Calculated properties

* VO(PO4) (Imm2): r2SCAN meta-GGA net magnetization 0.00 μB/atom